Simulation summary

Crystal & Symmetry & System & Functional & Result \\
\hline
ZrY$_2$Mg$_6$ & No. 191 & point defect Vac$_{\mathrm{Mg}}^{×}$, 27-atom cell & MS-B86bl & mean density of states in a window of roughly ±0.4 eV centred on E$_F$ 0.843 states/eV per atom \\
wurtzite MgS(11-20) surface & - & 10.1 Å film & PET-OMAD-S (machine-learned potential) & surface energy σ 0.6 J/m2 \\
Sn$_3$Pt$_2$ & No. 194 & point defect Sc$_{\mathrm{Pt}}$, 8.33% Sc & optB88-vdW & mean density of states in a window of roughly ±0.4 eV centred on E$_F$ 0.425 states/eV per atom \\
FeMnLaSi$_2$ & No. 119 & point defect Si$_{\mathrm{Mn}}^{×}$, 25-atom cell & HSE & mean density of states in a window of roughly ±0.4 eV centred on E$_F$ 0.295 states/eV per atom; spin polarization near the Fermi level -25.92 %; total magnetization of the cell 28.22 Bohr magnetons; maximum site-projected spin moment 3.832 Bohr magnetons \\
RhAl2 & P-62m & - & PBEsol+DMFT & highest long-lived on-site d-electron moment in the paramagnetic (PM) phase 0.048 Bohr magnetons; maximum short-time (τ = 0) d-shell moment 1.122 Bohr magnetons \\
Ag$_4$HfSc & No. 123 & - & r²SCAN & a 3.532 Å; cell length c 8.873 Å; crystallographic density D$_x$ 9.823 g/cm³; mean nearest-neighbour (NN) spacing 2.895 Å; shortest nearest-neighbor distance 2.887 Å \\
Mo$_3$W$_4$(001) surface & No. 12 & 15.6 Å film & LDA (VWN) & mean density of states in a window of roughly ±0.2 eV centred on E$_F$ 0.746 states/eV per atom \\
In4AlAs3Sb2 & R3m & - & HSE & mean density of states in a window of roughly ±0.4 eV centred on E$_F$ 0.037 states/eV per atom \\
Zn$_4$RhCo$_7$B$_4$ & No. 1 & - & GGA-PBEsol & E$_f$ -0.2 eV per atom \\
VHf3NbC5 & Imm2 & - & r2SCAN+SOC & mean density of states in a window of roughly ±0.2 eV centred on E$_F$ 0.292 states/eV per atom \\
Al$_4$NiSc$_2$Si$_2$(001) surface & No. 139 & 9.3 Å film & HSE & WF 3.2 eV \\
Ir$_4$FeRu$_4$ & No. 139 & - & GGA-PBEsol & lowest zone-centre optic mode frequency (negative when imaginary) 127.1 cm-1 \\
Fe5Ir & Cmmm & (010) surface, 13.0 Å film & r²SCAN & total magnetic moment per atom 2.6 μB/atom \\
filled beta-Mn-type Pd$_2$Mo$_3$N(001) surface & - & 5.1 Å film & r²SCAN & calculated E$_g$ 0.0 eV \\
Al$_3$P$_2$Sb & No. 119 & point defect Hg$_{\mathrm{Al}}$ (next to 2 P and 2 Sb), 1 in 15 & MACE-MPA-0+D3(BJ) (machine-learned potential) & energy of substitution 1.1 eV \\
In$_2$Mg$_2$Sr$_2$Ba(11-20) surface & No. 166 & 5.2 Å film & SG4 & mean density of states in a window of roughly ±0.2 eV centred on E$_F$ 0.846 states/eV per atom \\